DFT (r2SCAN) predicts that diffusion of the pair of substitutional B and a vacancy on Si sites along the (114)[1-10] symmetric tilt grain boundary in C11b WSi2 (remark: not checked against measurements) has a defect formation energy at the boundary minus that of the same defect in bulk WSi2 of -2.97 eV.